DFT-PBE run on AsCuH₂O₄ in Pna2₁, uniaxial strain ε = -0.5% along [010] finished: maximum first-shell bond length around oxygen = 1.715 Å, average Poisson strain = 0.142 %
DFT-PBEsol run on ordered Hf₀.₅Zr₀.₅O₂ in Cmmm, -1% equibiaxial strain in (001) finished: maximum first-shell bond length around oxygen = 2.092 Å, out-of-plane strain ε⊥ for the (001) orientation = 0.671 %
DFT-PBE run on brookite titanium(IV) oxide in Pbca, uniaxial strain ε = -1.5% along [010] finished: maximum first-shell bond length around oxygen = 2.088 Å, average Poisson strain = 0.530 %
DFT-PBEsol run on CaCo₂O₅Sr in Pmmm, -1.6% equibiaxial strain in (001) finished: maximum first-shell bond length around oxygen = 1.995 Å, out-of-plane strain ε⊥ for the (001) orientation = 1.104 %
DFT-PBE run on AgCdO₄V in Pnma finished: maximum first-shell bond length around oxygen = 1.790 Å
DFT-r2SCAN run on Ca2RuO4 in Cmce, +1% biaxial strain in the (001) plane finished: maximum first-shell bond length around oxygen = 2.302 Å, out-of-plane strain ε⊥ for the (001) orientation = -1.135 %
DFT-PBE run on scandium orthoaluminate in Cm, -1% equibiaxial strain in (100) finished: maximum first-shell bond length around oxygen = 2.160 Å, out-of-plane strain ε⊥ for the (100) orientation = 1.069 %
DFT-PBE run on lithium metagermanate in Cmc2₁, -0.5% equibiaxial strain in (010) finished: maximum first-shell bond length around oxygen = 1.961 Å, out-of-plane strain ε⊥ for the (010) orientation = 0.357 %
DFT-PBE run on AsO₈TaY₂ in Cm, -1% equibiaxial strain in (100) finished: maximum first-shell bond length around oxygen = 2.324 Å, out-of-plane strain ε⊥ for the (100) orientation = 1.226 %
DFT-PBEsol run on Li₃Mn₃O₈Sb in C2/m, +3.6% equibiaxial strain in (001) finished: maximum first-shell bond length around oxygen = 2.463 Å, out-of-plane strain ε⊥ for the (001) orientation = -1.803 %
DFT-PBEsol run on GeO₆Si₂ in C222, uniaxial strain ε = +2% along [001] finished: maximum first-shell bond length around oxygen = 1.733 Å, average Poisson strain = -0.860 %
DFT-PBEsol run on Hf2TaGeO8 in Pmm2, at 3 GPa finished: maximum first-shell bond length around oxygen = 2.631 Å, volumetric strain = -1.652 %
DFT-PBEsol run on silicon(IV) oxide in Ima2, +2% equibiaxial strain in (001) finished: maximum first-shell bond length around oxygen = 1.632 Å, out-of-plane strain ε⊥ for the (001) orientation = 0.690 %
DFT-PBEsol run on SiGe3O8 in Immm, at 6 GPa finished: maximum first-shell bond length around oxygen = 1.899 Å, volumetric strain = -2.335 %
DFT-PBE run on HfTiO4 in P21212 finished: maximum first-shell bond length around oxygen = 2.191 Å
DFT (LDA) run on lithium tellurite in Cc, +1% equibiaxial strain in (100) finished: maximum first-shell bond length around oxygen = 2.252 Å, out-of-plane strain ε⊥ for the (100) orientation = -0.749 %
DFT-PBE run on ordered Sn₀.₅Ge₀.₅O₂ in Cmmm, uniaxial strain ε = +1.5% along [010] finished: maximum first-shell bond length around oxygen = 2.144 Å, average Poisson strain = -0.103 %
DFT-PBE run on O₈ScTa₂Y in C2, +0.5% equibiaxial strain in (001) finished: maximum first-shell bond length around oxygen = 1.973 Å, out-of-plane strain ε⊥ for the (001) orientation = -0.454 %
DFT-r2SCAN run on thortveitite-type cadmium pyrovanadate, -2.4% equibiaxial strain in (001) finished: maximum first-shell bond length around oxygen = 1.756 Å, out-of-plane strain ε⊥ for the (001) orientation = 2.969 %
DFT-PBEsol run on Nb2O5 in Cmmm, -0.8% uniaxial strain along [100] finished: maximum first-shell bond length around oxygen = 2.221 Å, average Poisson strain = 0.266 %
DFT-PBEsol run on Ba₂O₉SrTi₃ in Cmm2, -2.4% equibiaxial strain in (010) finished: maximum first-shell bond length around oxygen = 1.980 Å, out-of-plane strain ε⊥ for the (010) orientation = 1.450 %
DFT-PBEsol run on O₇TeZr₄ in Pmm2, uniaxial strain ε = -2.4% along [010] finished: maximum first-shell bond length around oxygen = 2.261 Å, average Poisson strain = 0.576 %
DFT-PBEsol run on SnSiO4 in C2221, +2% biaxial strain in the (001) plane finished: maximum first-shell bond length around oxygen = 1.645 Å, out-of-plane strain ε⊥ for the (001) orientation = -0.622 %
DFT (LDA) run on NbO₅Ta in Pm, uniaxially strained by +2% along [001], zero transverse strain finished: maximum first-shell bond length around oxygen = 2.273 Å